Simulation summary

With PET-OMat-S (machine-learned potential), we obtain for AlFeOsTi (space group F4̄3m) a longitudinal speed of sound in a polycrystal of 5.758 km/s, a transverse speed of sound in a polycrystal of 3.102 km/s and an elastic Debye temperature of 433.0 K.
Calculations on Mg3Y2Lu2Co2 (space group C2/m) (C2/m order with 75% unlike pairs) with PBEsol yield a longitudinal speed of sound in a polycrystal of 3.796 km/s, a transverse speed of sound in a polycrystal of 2.067 km/s and an elastic Debye temperature of 243.8 K.
With MACE-MPA-0 (machine-learned potential), we obtain for Hg₃MnSe₄ (space group P4̄3m) a longitudinal speed of sound in a polycrystal of 2.880 km/s, a transverse speed of sound in a polycrystal of 1.325 km/s and an elastic Debye temperature of 143.6 K.
Calculations on Fe₃Ir (space group P4/mmm) with BEEF-vdW yield a longitudinal speed of sound in a polycrystal of 5.242 km/s, a transverse speed of sound in a polycrystal of 2.823 km/s and an elastic Debye temperature of 399.6 K.
Calculations on Hg₂LaZn (space group Fm3̄m) with LDA yield a longitudinal speed of sound in a polycrystal of 2.714 km/s, a transverse speed of sound in a polycrystal of 0.663 km/s and an elastic Debye temperature of 79.73 K.
With EAM (force field), we obtain for fcc Pt a longitudinal speed of sound in a polycrystal of 3.939 km/s, a transverse speed of sound in a polycrystal of 1.320 km/s and an elastic Debye temperature of 181.1 K. Measurements on it find a longitudinal speed of sound of 4080 m/s, or 4.08 km/s (fcc, 293 K), a transverse speed of sound of 1.73 km/s (293 K) and a Debye temperature of 240 K (calorimetric, low-temperature limit).
With GFN1-xTB (tight binding), we obtain for CdCu₇ (space group Fm3̄m) a longitudinal speed of sound in a polycrystal of 3.270 km/s, a transverse speed of sound in a polycrystal of 1.256 km/s and an elastic Debye temperature of 173.8 K.
Calculations on Al₆Ba₄O₁₂Te (space group I4̄3m) with MACE-MPA-0 (machine-learned potential) yield a longitudinal speed of sound in a polycrystal of 6.011 km/s, a transverse speed of sound in a polycrystal of 3.254 km/s and an elastic Debye temperature of 398.8 K.
With PBEsol, we obtain for Fe₄PdPt (space group F4̄3m) a longitudinal speed of sound in a polycrystal of 5.403 km/s, a transverse speed of sound in a polycrystal of 2.899 km/s and an elastic Debye temperature of 417.9 K.
Calculations on Cu7Pb (space group Fm-3m) with GFN1-xTB (tight binding) yield a longitudinal speed of sound in a polycrystal of 3.425 km/s, a transverse speed of sound in a polycrystal of 1.587 km/s and an elastic Debye temperature of 213.2 K.
With PBEsol, we obtain for AlFe₁₄Ge (space group Cmmm) a longitudinal speed of sound in a polycrystal of 5.978 km/s, a transverse speed of sound in a polycrystal of 3.324 km/s and an elastic Debye temperature of 494.6 K.
With PBEsol, we obtain for BS₂SeY₄ (space group Imma) (Imma order with 62% unlike pairs) a longitudinal speed of sound in a polycrystal of 5.929 km/s, a transverse speed of sound in a polycrystal of 3.476 km/s and an elastic Debye temperature of 418.8 K.
Calculations on Ba2GaTaO6 (space group Fm-3m) with PET-MAD-S 1.6 (machine-learned potential) yield a longitudinal speed of sound in a polycrystal of 6.112 km/s, a transverse speed of sound in a polycrystal of 3.511 km/s and an elastic Debye temperature of 492.3 K.
Calculations on InPtTi₆ (space group Pm3̄) with MACE-MPA-0 (machine-learned potential) yield a longitudinal speed of sound in a polycrystal of 5.401 km/s, a transverse speed of sound in a polycrystal of 2.687 km/s and an elastic Debye temperature of 351.1 K.
Calculations on GeOPb₃ (space group Pm3̄m) with PBEsol yield a longitudinal speed of sound in a polycrystal of 3.037 km/s, a transverse speed of sound in a polycrystal of 1.446 km/s and an elastic Debye temperature of 167.9 K.
Calculations on AgF₃Mn (space group Pm3̄m) with PET-OMat-S (machine-learned potential) yield a longitudinal speed of sound in a polycrystal of 4.404 km/s, a transverse speed of sound in a polycrystal of 1.921 km/s and an elastic Debye temperature of 263.0 K.
Calculations on LaN (space group Fm3̄m) (on the lattice of ThN) with CHGNet 0.3.0 (machine-learned potential) yield a longitudinal speed of sound in a polycrystal of 5.313 km/s, a transverse speed of sound in a polycrystal of 2.338 km/s and an elastic Debye temperature of 303.9 K. When unstrained LaN (Fm-3m) is measured, the Debye temperature is 300 K (calorimetric).
Calculations on BaCaO₈Sc₄ (space group F4̄3m) with SevenNet-0 (machine-learned potential) yield a longitudinal speed of sound in a polycrystal of 6.497 km/s, a transverse speed of sound in a polycrystal of 2.854 km/s and an elastic Debye temperature of 392.1 K.
Calculations on Cs2CeCl6 (space group Fm-3m) with PET-OMat-S+D3(BJ) (machine-learned potential) yield a longitudinal speed of sound in a polycrystal of 2.173 km/s, a transverse speed of sound in a polycrystal of 1.058 km/s and an elastic Debye temperature of 109.7 K.
Calculations on CaCuH₆Ti (space group F4̄3m) with PET-OMat-S (machine-learned potential) yield a longitudinal speed of sound in a polycrystal of 5.863 km/s, a transverse speed of sound in a polycrystal of 3.031 km/s and an elastic Debye temperature of 454.6 K.
Calculations on B2 NiHf (space group Pm-3m) with MACE-MPA-0 (machine-learned potential) yield a longitudinal speed of sound in a polycrystal of 4.010 km/s, a transverse speed of sound in a polycrystal of 1.859 km/s and an elastic Debye temperature of 246.3 K.
Calculations on C15 Co₂Ti (space group Fd3̄m) with PET-OMat-S (machine-learned potential) yield a longitudinal speed of sound in a polycrystal of 6.250 km/s, a transverse speed of sound in a polycrystal of 3.527 km/s and an elastic Debye temperature of 506.9 K.
Calculations on Ag₃V (space group Pm3̄m) with SevenNet-0 (machine-learned potential) yield a longitudinal speed of sound in a polycrystal of 4.046 km/s, a transverse speed of sound in a polycrystal of 1.827 km/s and an elastic Debye temperature of 237.5 K.
With PET-MAD-S 1.6 (machine-learned potential), we obtain for Pb4Po3Te (space group Pm-3m) a longitudinal speed of sound in a polycrystal of 2.514 km/s, a transverse speed of sound in a polycrystal of 1.263 km/s and an elastic Debye temperature of 126.9 K.
Calculations on Co₂PdPt (space group P4/mmm) with PBEsol yield a longitudinal speed of sound in a polycrystal of 5.326 km/s, a transverse speed of sound in a polycrystal of 2.911 km/s and an elastic Debye temperature of 412.8 K.
Calculations on BeCu₃O₄ (space group P4̄3m) with r²SCAN (remark: doubtful: the cell is unstable against strain in DFT) yield a longitudinal speed of sound in a polycrystal of 6.334 km/s, a transverse speed of sound in a polycrystal of 2.605 km/s and an elastic Debye temperature of 409.6 K.
Calculations on Y4SiPTeSe (space group Imma) (C2/m order with 100% unlike pairs) with PBEsol yield a longitudinal speed of sound in a polycrystal of 5.177 km/s, a transverse speed of sound in a polycrystal of 3.026 km/s and an elastic Debye temperature of 344.0 K.
Calculations on Hf₂RuV (space group P4/mmm) with r²SCAN (remark: not the ground state) yield a longitudinal speed of sound in a polycrystal of 4.721 km/s, a transverse speed of sound in a polycrystal of 2.619 km/s and an elastic Debye temperature of 333.9 K.
Calculations on Ti2PtSiGe (space group I4/m) with PBEsol yield a longitudinal speed of sound in a polycrystal of 5.849 km/s, a transverse speed of sound in a polycrystal of 3.272 km/s and an elastic Debye temperature of 440.2 K.
With PET-OMAD-S+D3(BJ) (machine-learned potential), we obtain for BiN₂PSr₆ (space group Fm3̄m) a longitudinal speed of sound in a polycrystal of 4.687 km/s, a transverse speed of sound in a polycrystal of 3.026 km/s and an elastic Debye temperature of 337.1 K.
With PBEsol, we obtain for Cr₂Ir₃Ni₃ (space group Fmmm) a longitudinal speed of sound in a polycrystal of 5.819 km/s, a transverse speed of sound in a polycrystal of 3.290 km/s and an elastic Debye temperature of 473.6 K.
Calculations on Ru₇Zr (space group Fm3̄m) with GFN1-xTB (tight binding) yield a longitudinal speed of sound in a polycrystal of 5.268 km/s, a transverse speed of sound in a polycrystal of 3.007 km/s and an elastic Debye temperature of 395.9 K.